{"formula": "Pd₈AgZn₂(001) surface", "sg": "Immm", "case": "d_slab = 11.9 Å", "xc": "r2SCAN meta-GGA", "mean distance to the nearest neighbour [Å]": 2.606, "distance between the film's outermost nuclei [Å]": 10.42, "shortest distance between two atoms [Å]": 2.519}
{"formula": "Hf₃Si(110) surface", "sg": "I-4", "case": "d_slab = 7.6 Å", "xc": "r2SCAN meta-GGA", "mean distance to the nearest neighbour [Å]": 2.724, "distance between the film's outermost nuclei [Å]": 5.699, "shortest distance between two atoms [Å]": 2.639}
{"formula": "SrSiV2O8", "sg": "P-3", "case": "(11-20) surface, 7.9 Å film", "xc": "GGA-PBEsol", "mean distance to the nearest neighbour [Å]": 1.730, "distance between the film's outermost nuclei [Å]": 7.669, "shortest distance between two atoms [Å]": 1.608}
{"formula": "Fe5PtPdNi3", "sg": "Amm2", "case": "(010) surface, 7.2 Å film", "xc": "GGA-PBEsol", "mean distance to the nearest neighbour [Å]": 2.454, "distance between the film's outermost nuclei [Å]": 5.810, "shortest distance between two atoms [Å]": 2.360}
{"formula": "Co₄NiIn₅(110) surface", "sg": "P4/mmm", "case": "d_slab = 8.7 Å", "xc": "GGA-PBEsol", "mean distance to the nearest neighbour [Å]": 2.613, "distance between the film's outermost nuclei [Å]": 6.983, "shortest distance between two atoms [Å]": 2.547}
{"formula": "PdPbF6", "sg": "R-3m", "case": "(11-20) surface, 3.7 Å film", "xc": "HSE06 hybrid DFT", "mean distance to the nearest neighbour [Å]": 1.987, "distance between the film's outermost nuclei [Å]": 2.580, "shortest distance between two atoms [Å]": 1.907}
{"formula": "EuAgSeF", "case": "(101) film, around 11 angstroms thick, outermost selenium swapped out for tellurium", "xc": "GGA-PBEsol", "mean distance to the nearest neighbour [Å]": 2.558, "height between the outermost atoms [Å]": 11.31, "distance from a replaced site to the nearest atom of the rest of the film [Å]": 2.722}
{"formula": "Sb₂S₂Te", "sg": "R-3m", "case": "sheet, 1L nanosheet", "xc": "HSE06+D3", "mean distance to the nearest neighbour [Å]": 2.756, "height between the outermost atoms [Å]": 6.870, "lattice constant a [Å]": 3.994}
{"formula": "Ti₃MoC₃(001) surface", "sg": "Cmcm", "case": "d_slab = 4.3 Å", "xc": "r2SCAN meta-GGA", "mean distance to the nearest neighbour [Å]": 2.083, "distance between the film's outermost nuclei [Å]": 2.323, "shortest distance between two atoms [Å]": 2.069}
{"formula": "Ag2Al", "sg": "Cm", "case": "(010) surface, 7.3 Å film", "xc": "r2SCAN meta-GGA", "mean distance to the nearest neighbour [Å]": 2.709, "distance between the film's outermost nuclei [Å]": 5.798, "shortest distance between two atoms [Å]": 2.652}
{"formula": "HgBr₂", "sg": "P-3m1", "case": "sheet, 1L nanosheet", "xc": "HSE06+D3", "mean distance to the nearest neighbour [Å]": 2.829, "height between the outermost atoms [Å]": 3.151, "lattice constant a [Å]": 4.071}
{"formula": "Ca₂MgPd₂(100) surface", "sg": "Immm", "case": "d_slab = 10.8 Å", "xc": "r2SCAN meta-GGA", "mean distance to the nearest neighbour [Å]": 2.758, "distance between the film's outermost nuclei [Å]": 8.615, "shortest distance between two atoms [Å]": 2.568}